crystal  space group  method  G-modulus [GPa]  modulus of elasticity [GPa]
tetragonal pentatungsten trisilicide  -  r2SCAN meta-GGA  137  354
Zn3Ta2O8  C2/c  r2SCAN meta-GGA  46  123